Simulation summary

InGaZnO₄ (amorphous, low density, 5.53 g/cm³), O atom (bonded to 1 In and 2 Zn; 3.63 Å from the defect) at interstitial H (charge +1; as a hydroxyl; nearest metals In at 2.6 Å, Zn at 2.7 Å, In at 2.8 Å, Ga at 3.0 Å and In at 3.1 Å) | r2SCAN (remark: not checked against measurements; a learned potential made the glass; without the cell's charged background, about 0.2 eV higher per unit of positive charge; with the core hole its sign may differ) | initial-state O 1s core-level binding energy shift relative to the O average in the defect-free film -0.63 eV | initial-state O 1s core-level binding energy shift relative to the same atom in the defect-free structure 0.07 eV